First-principles data

hydroxylated m-HfO$_2$($\bar{1}$11) slab with 2.3 singly coordinated and 2.3 bridge-bonded OH groups per nm² of surface, O atom (in CHO2; bonded to C, and to Hf of the surface; one of 2 alike) of reacted HCOOH (split into CHO2 (on Hf) and H (on O)), at a coverage of 0.76/nm² by r2SCAN ΔSCF on r2SCAN+rVV10 geometries (remark: not checked against measurements; other products may be lower) -> O 1s BE shift (reference: O attached to C in HCOOH vapor) -1.39 eV, initial-state contribution to the oxygen 1s chemical shift from oxygen bonded to carbon in HCOOH vapour 0.61 eV, screening term in ΔE$_B$(O 1s) relative to C-bound O in HCOOH(g) -2.00 eV
Co/Si-terminated CoSi(100) surface dosed with Co(acac)3 and then SiH$_4$ during thermal ALD of CoSi, doses: 10 Pa for 2 s then 100 Pa for 10 s, with 5 s purges, acac: acetylacetonate by a mean-field microkinetic model on RPBE//rev-vdW-DF2 (worse than guessing on published processes) (remark: this model missed its lab check; the model has no sink for the precursor's carbon, so any that stays limits growth; no growth of CoSi; that may be false, as this functional puts deposition too far uphill) -> net Co deposition per ALD cycle at 100 °C 0.00 atoms/nm², net Si deposition per ALD cycle at 100 °C 0.00 atoms/nm², net Co deposition per ALD cycle at 200 °C 0.00 atoms/nm², net Si deposition per ALD cycle at 200 °C 0.00 atoms/nm², net Co deposition per ALD cycle at 300 °C 0.00 atoms/nm², net Si deposition per ALD cycle at 300 °C 0.00 atoms/nm²
glassy SiO$_2$ of low density, one Kr atom, at the TS, bottleneck of one cell, ring = 8 Si + 8 O, d(bottleneck center–nearest atom) = 2.72 Å in the unperturbed host, guest–host d$_{min}$ = 2.95 Å for Kr···O by r2SCAN+rVV10 (remark: the glass is a bond-switching model) -> q$_{Bader}$(Kr) 0.01 e, max. atomic displ. (host atoms) 0.23 Å, glass-network distortion energy ΔE$_{dist}$ 0.11 eV
an extra Al atom in amorphous GeO2, charge +1, mean over cells' lowest sites by r2SCAN (remark: this method missed its lab check; a learned potential made the glass) -> nearest-neighbor distance of Al 1.69 Å
NiSi (space group Pnma), migration of the He interstitial, pathway passes through substitutional He on the Si site, with the Si atom kicked out by RPBE on rescaled r2SCAN geometries (remark: not checked against measurements) -> classical energy barrier to three-dimensional migration (no ZPE) 1.02 eV, energy barrier to diffusion in 3D with zero-point vibrational energy from r2SCAN 0.97 eV
amorphous InZnO_x (In/Zn = 1/1), Zn atom (neighbours O at 2.01, 2.01, 2.03 and 2.05 Å; H at 1.78 Å; nearest metal Zn at 2.72 Å; 1.78 Å from the defect) at interstitial H (charge -1; as H on metal; nearest metals Zn at 1.8 Å, In at 1.9 Å, Zn at 2.0 Å, Zn at 3.0 Å and In at 3.1 Å) by r2SCAN (remark: not checked against measurements; a learned potential made the glass; it may ionize in a larger cell; usually not the lowest form at this charge; without the cell's charged background, about 0.2 eV higher per unit of positive charge; with the core hole its sign may differ) -> initial-state contribution to the Zn 1s binding energy shift from the average over Zn atoms in the defect-free film -0.06 eV, initial-state ΔBE(Zn 1s) vs. the same atom without the defect -0.03 eV
intermediate in the gas-phase formation of AlClF2 and AlCl2F from AlF3 and AlCl3 via ligand exchange, singlet, with both the reactant and the product bonds by ωB97X-D3(BJ) -> r(Al–F) for the bond made in the reaction 1.80 Å, Al–F Mayer BO (bond made in the reaction) 0.62
acid hydrolysis of the Si–O bond in Si(OH)$_3$-OGa(OH)$_2$(H$_2$O) (gallium silicate cluster model) with H$_3$O⁺ in aqueous solution, 3 extra explicit H2O, [etchant] = 1 M, associative pathway by PBE0-D3(BJ)/SMD//B3LYP-D4 (remark: this method missed its lab check; includes the metal's uptake of water; the metal may hold too few waters; forms with a further bridge, which can be much lower, were left out) -> ΔG of the reactant complex vs. separated reactants (25 °C) -10.6 kJ/mol, ΔG of the first intermediate (adduct) vs. separated reactants at 25 °C 51.4 kJ/mol, TS2 free energy referenced to the free reactants (H-transfer step, T = 25 °C) 50.0 kJ/mol, second-intermediate free energy referenced to the free reactants (adduct, 25 °C) 41.9 kJ/mol, relative Gibbs energy of TS3 (Si-O scission, 25 °C, separated reactants = 0) 48.3 kJ/mol, ΔG$_{PC}$ relative to isolated reactants (T = 25 °C) 1.5 kJ/mol
GaInO$_4$Zn (space group P2/m), N$_{\mathrm{i}}$, ordered cations, spin moment of 1 μB in the +2 charge state and 2 μB in the +1 charge state, with the +2 state in a metastable geometry by DD-r2SCAN + one-dimensional multiphonon theory with HSE06 coupling (remark: one charge is never the lowest (negative U); from an extrapolated curve; other routes probably dominate; such values missed their lab check badly, and real capture can be far faster) -> direct NMP hole capture cross section, 300 K, charge state +1 3.8e-21 cm²
an intermediate of the gas-phase protolysis Si(CH3)3(N(CH3)2) + HI → SiI(CH3)3 + HN(CH3)2, singlet, whose only reacting bonds are the old Si-N and the new H-N by ωB97X-D3(BJ) -> length of the Si–N bond that is cleaved in the reaction 1.85 Å, Mayer bond index of the Si-N bond that the reaction cleaves 0.80, length of the H–I bond that is cleaved in the reaction 2.17 Å, Mayer bond index of the H-I bond that the reaction cleaves 0.53, r(Si–I) for the bond made in the reaction 4.08 Å, Si–I Mayer BO (bond made in the reaction) 0.04
clean AlN(10$\bar{1}$0), Al atom (bonded to 3 Cl, and to 2 N and Al of the surface) of intact adsorbed AlCl3, at a coverage of 1.08/nm² by HSE06 ΔSCF on r2SCAN+rVV10 geometries (remark: not checked against measurements; at best metastable, as a reacted form is lower) -> E$_B$(Al 2p3/2) − E$_B$(Al 2p3/2 of Al bonded to 3 Cl in gas-phase AlCl$_3$) -2.44 eV
gas-phase reaction Si(OMe)3(O2CH) → SiH(OMe)3 + CO2 by transition-state theory on CCSD(T)//PBE0-D3(BJ) (remark: not checked against measurements) -> log10 k$_{uni}$ (s⁻¹) in the high-pressure limit at 200 °C -13.8, log10 k$_{uni}$ (s⁻¹) in the high-pressure limit at 300 °C -9.2, log10 k$_{uni}$ (s⁻¹) in the high-pressure limit at 400 °C -5.9
the gas-phase ion-pair formation e⁻ + InMe2Br → InMeBr⁺ + CH3⁻ + e⁻ by PBE0-D3(BJ)//ωB97X-D3(BJ) (remark: not checked against measurements) -> 0 K thermochemical threshold energy 9.44 eV
the reaction RhCl(PF3)2* → RhCl(PF3)* + PF3* on Rh(111) precovered with 10.2 Si per nm², 1.57 nm² cell by RPBE//rev-vdW-DF2 (remark: an adsorbed state may be short-lived; it may split as it lands; the surface itself rearranges; only an estimate, as no saddle converged) -> E$_{TS}$ − E$_{IS}$, with the adsorbed reactant as initial state 0.74 eV
carbon at the coincidence-lattice interface of rhodium (111) with the nitrogen-terminated (111) face of TiN, area per solute 1.00 nm², supercell with 16:13 surface cells, rotation angle 13.9°, in-plane strains in TiN of -0.4% and -0.4% by PBEsol (remark: the same calculation in r2SCAN missed its lab check; an idealized interface, with no sites tried inside the TiN) -> Rice-Wang ΔW$_{sep}$ per solute, solute retained on the cleaved TiN surface (< 0 embrittling) -1.04 eV
bare Ru(0001), bis(cyclopentadienyl)ruthenium adsorbed, 1.01 nm² cell by transition-state theory on rev-vdW-DF2//r2SCAN+rVV10 (remark: this method missed its lab check on desorption; crowded by its periodic images; the adsorbed molecule has a nearly broken bond) -> Arrhenius activation energy E$_a$,des for desorption of the intact molecule, T = 250 °C 2.34 eV, log10 of the molecular desorption rate constant in s⁻¹ at 150 °C -11.3, log10 of the molecular desorption rate constant in s⁻¹ at 250 °C -5.9, log10 of the molecular desorption rate constant in s⁻¹ at 350 °C -2.3, log10 of the molecular desorption rate constant in s⁻¹ at 450 °C 0.3
the second transition state in the aqueous cleavage of the Si-O bond of SiF3-OSi(OH)3 (a cluster model of SiO2) by HF with H3O⁺, 3 further explicit waters, etchant at 1 mol/L, its parts already together, associative path; at this point: Si-O forms by B3LYP-D4/C-PCM -> Si(central)–O(leaving) bond length 1.667 Å, imaginary frequency magnitude 47 cm⁻¹, Si···O distance for the bond being formed 2.727 Å, attack angle relative to the bond to the leaving group 77 deg
bare Cu(111) versus amorphous SiO2 with 4.1 OH per nm², initial uptake of (cyclopentadienyl)tris(dimethylamido)hafnium after the inhibitor butylphosphonic acid (100 Pa; a layer with a one-molecule gap in each cell wherever it stays), precursor at 10 Pa by transition-state theory on rev-vdW-DF2//r2SCAN+rVV10 (no better than guessing on published processes) (remark: this method missed its lab check on sticking probabilities; first steps on ideal surfaces, not a film's selectivity; one patch of a glass that a learned potential made; the slab has a lower form; this approach missed its lab check on selectivity; uptake on Cu(111) is rough; uptake on SiO2 may be too high) -> log10 of the ratio of the uptake rate on Cu(111) to that on SiO$_2$ at 150 °C -25.9, log10 of the ratio of the uptake rate on Cu(111) to that on SiO$_2$ at 250 °C -22.2, log10 of the ratio of the uptake rate on Cu(111) to that on SiO$_2$ at 350 °C -19.6
gaseous SiOI, name: iodooxosilicon by PBE0-D3(BJ)//ωB97X-D3(BJ) -> adiabatic ionization energy 8.81 eV
the gas-phase dissociative ionization e⁻ + GeH3(CF3) → GeH3⁺ + CF3 + 2 e⁻ by r2SCAN-D4//ωB97X-D3(BJ) (remark: not checked against measurements) -> 0 K thermochemical threshold energy 11.17 eV
gaseous PGMEA, name: 1-methoxy-2-propyl acetate by binary-encounter-Bethe (BEB) theory on Hartree-Fock orbitals with an ωB97M-V threshold (remark: not checked against measurements) -> electron-impact total ionization cross section (TICS) at 70 eV 17.9 Å², electron-impact total ionization cross section (TICS) at 100 eV 18.1 Å², electron-impact total ionization cross section (TICS) at 200 eV 15.0 Å², electron-impact total ionization cross section (TICS) at 500 eV 9.12 Å², electron-impact total ionization cross section (TICS) at 1000 eV 5.61 Å²
bare buckled-dimer Si(100), p(2×2) cell, following hydrogen adsorption to 10.2 × 10¹⁴ cm⁻², removal of one surface atom as SiH2(g), in-plane supercell area: 1.18 nm2 by HSE06//r2SCAN+rVV10 (remark: not checked against measurements; a rebuilt layer, which a real surface needn't reach; an upper bound) -> lowest removal energy found among the sites, with any ligands supplied by the surface 4.60 eV
single zirconium atom adsorbed on the Si/Zr-terminated (101) face of Zr$_2$Si in the CuAl$_2$ structure, bulk-truncated surface, most stable termination by RPBE (remark: not checked against measurements; uses lower magnetic states in which it wasn't relaxed; this ideal face wouldn't be stable in equilibrium) -> effective formation energy E$_f$,eff at T = 300 °C, referenced to the stoichiometric bulk 0.64 eV
gas-phase dissociative attachment (e + Ir(OAc)$_3$ → OAc⁻ + Ir(OAc)$_2$) by ωB97M-V//ωB97X-D3(BJ) (remark: not checked against measurements) -> 0 K thermochemical threshold energy 0.22 eV
bond scission of adsorbed HCHO that gives HCO* and H* on molybdenum (321) by harmonic transition-state theory on optB88-vdW//rev-vdW-DF2 (remark: the same calculation in rev-vdW-DF2 missed its lab check on barriers) -> log10(k$_1$/s⁻¹), forward step, T = 200 °C 8.8, log10(k$_1$/s⁻¹), forward step, T = 300 °C 9.6, log10(k$_1$/s⁻¹), forward step, T = 400 °C 10.1, lg(k$_{rev}$/s⁻¹) at 300 °C, site-normalised, unit coverages 5.0, log10 of the reactive sticking coefficient at 300 °C 0.0
antipolar Pbca phase of ZrO$_2$ with 12.5% cation-site Ga and 6.25% anion-site F substitution, fully relaxed, single Zr$_{28}$Ga$_4$O$_{60}$F$_4$ SQS by HSE06 on r2SCAN+rVV10 geometries (remark: not checked against measurements) -> HOMO energy relative to the polar Pca2_1 phase, anion-aligned 0.01 eV, E$_{CBM}$ − E$_{CBM}$(polar Pca21 phase), aligned at the anions -0.20 eV
HF$_2$⁻-mediated Si–N bond scission in the SiCN model cluster Si(NH$_2$)$_3$-N(CH$_3$)$_2$ in water, 3 extra explicit H2O, [etchant] = 1 M, associative pathway by B3LYP-D4/C-PCM (remark: this method missed its lab check; ωB97M-V's Si-N barriers are far below those from measured etch rates) -> Gibbs free energy increase at 25 °C between the two points that define the ωB97M-V barrier 27.4 kJ/mol
SiHCl$_3$* → SiCl$_3$* + H* on Cl-precovered, Si-terminated CoSi$_2$(111) (9.0 Cl/nm²), periodic surface cell of 1.12 square nanometres by optB88-vdW//rev-vdW-DF2 (remark: the same calculation in rev-vdW-DF2 missed its lab check on clean surfaces' barriers; the barrier may be too high, as the path starts above the reactants' lowest state; the surface itself rearranges; the layer rearranges into a higher form than its reference, and a lower one may exist; may include a further rebuilding of the surface) -> apparent activation energy relative to the gas-phase reactant 2.30 eV, change in apparent activation energy relative to the clean surface, both measured from the gas phase 2.10 eV
Al$_8$Mo$_3$ (space group C2/m), C$_{\mathrm{i}}$, cell_angle_beta 101 by LAK + defect scattering theory (remark: not checked against measurements; only the initial slope, as a whole at.% may add far less; may not be converged with the cell's size) -> average residual resistivity per at.% over crystal directions, dilute limit 10600 μΩ cm per at.%
3-layer stack of GaS in AbbA CaaC AccA stacking, sites labeled bottom to top, uppercase for anions and lowercase for cations by rev-vdW-DF2 (remark: not checked against measurements) -> difference in mean electrostatic potential at the atomic sites (layer 2 minus layer 1, counted from the bottom) 23.8 mV, difference in mean electrostatic potential at the atomic sites (layer 3 minus layer 2, counted from the bottom) -6.9 mV
gaseous MgClBr, name: bromochloromagnesium by ωB97M-V//ωB97X-D3(BJ) (remark: not checked against measurements) -> adiabatic ionization energy 10.67 eV, vertical electron affinity (VEA) 0.46 eV, EA_ad 1.01 eV, vertical detachment energy of the anion 1.75 eV
P42/nmc-phase ZrO$_2$ whose cation sites are 18.8% Dy and whose O sites are 4.69% vacant, the vacancies compensating the dopant, fully relaxed, single Zr$_{26}$Dy$_6$O$_{61}$ SQS by PBEsol (remark: not checked against measurements; nearer to cubic than to tetragonal) -> shortest lattice parameter of the pseudocubic cell 5.129 Å, middle pseudocubic lattice parameter 5.134 Å, largest pseudocubic lattice parameter 5.136 Å